Task: estimate the GW (G₀W₀@r²SCAN) result for BiSbSi$_2$O$_7$ (C2).
Answer: threshold energy for strong absorption (10 per micrometer) 5.286 eV, reflectance at 589 nm 10.34 %, refractive index at 589 nm 1.948, k at 589 nm 0.000, refractive index at 193 nm 2.562 and k at 193 nm 0.725

Q: What does HSE06+D3(BJ) give for Bi$_2$CuAuO$_2$S$_2$ (P$\bar{4}$m2)?
A: The threshold energy for strong absorption (10 per micrometer) is 2.167 eV, the reflectance at 589 nm is 34.87 %, the refractive index at 589 nm is 3.855, the k at 589 nm is 0.324, the refractive index at 193 nm is 2.533 and the k at 193 nm is 2.091.